- Mn diffusion along the Σ7 (21-30)[0001] symmetric tilt grain boundary in hcp Ru: DFT-r2SCAN (remark: this method missed its lab check; may depend on the cell's width) migration energy of the Mn interstitial or interstitialcy along [4-510] 3.38 eV
- Mn diffusion along the Σ11 (332)[1-10] symmetric tilt grain boundary in fcc Cu: DFT-PBEsol (remark: the same calculation in r2SCAN missed its lab check; may depend on the cell's width) migration energy of the Mn interstitial or interstitialcy along [11-3] 1.50 eV